First-principles data

Compound	Space group	System	Functional	Result
Hf2CN4	P-3m1	+3% biaxial strain in the (0001) plane, other dimensions held	r2SCAN0	theoretical E_g (direct) 4.554 eV
CdCl2	-	sheet	DFT-r2SCAN	theoretical E_g (direct) 4.655 eV
C31H19N3	#9	1.5 GPa	DFT (LDA)	theoretical E_g (direct) 2.078 eV
S	C2/c	-	HSE06+D3	theoretical E_g (direct) 3.419 eV; orientationally averaged effective hole mass (harmonic average) 2.173 m₀
ZnIn2GeO6	#146	-	MN15	theoretical E_g (direct) 5.350 eV
K2ZrPoO6	Fm-3m	-	DFT-HSE06	theoretical E_g (direct) 2.321 eV
NaLiHfTeO6	#146	-	DD-PBE0	theoretical E_g (direct) 6.282 eV; median of the optical transition energies 12.69 eV
Ga4AlAsP4	#44	sheared by +2.25% between the [100] and [010] axes	DFT-HSE06	theoretical E_g (direct) 2.153 eV; strain-induced change in total energy 1.278 meV per atom; shear stress σ_s 0.865 GPa
Cs2CaZn2S4	#12	uniaxial [010] strain of +2%	DFT-HSE06	theoretical E_g (direct) 3.592 eV; orientationally averaged effective hole mass (harmonic average) 0.966 m₀; strain-induced change in total energy 1.928 meV per atom; applied uniaxial stress (σ > 0 for tension) 1.127 GPa
Cd2Al2Se3Te2	#164	-	HSE06+D3	theoretical E_g (direct) 1.884 eV
pyrite-type SiN2	-	uniaxial [001] strain of +2.4%	HSE12	theoretical E_g (direct) 7.692 eV
RbK2Cu3Bi2	#166	-	DD-PBE0+SOC	theoretical E_g (direct) 1.613 eV